First-principles data

Q: What does GGA-PBE give for Co2AgCu2 (R-3m) (biaxially strained by -1.2% in the (0001) plane)?
A: The net spin moment is 0.66 Bohr magnetons per atom.

Task: estimate the GGA-PBEsol result for Mn3PtZn4 (Cmmm).
Answer: net spin moment 1.15 Bohr magnetons per atom